DFT results

Within r2SCAN, barium palladium arsenide (BaPd₅As₃) [Cmcm] is found to have an atomic volume of 19.0 Å³ per atom.
The (100) face of barium samarium selenide (BaSm₂Se₄) [Pnma] was studied in r²SCAN+rVV10 (remark: 4f levels left out), where its valence band maximum below the vacuum level equals 4.78 eV.